* HfS3 (Cmcm): r2SCAN+rVV10 (remark: has imaginary modes) most negative phonon frequency -18 1/cm, phonon cutoff frequency 539 1/cm
* CsNa2BO3 (#59): r2SCAN distance to the convex hull 0.0 meV per atom, cohesive energy Ec 4.63 eV atom⁻¹, ρ_calc 3.93 g cm⁻³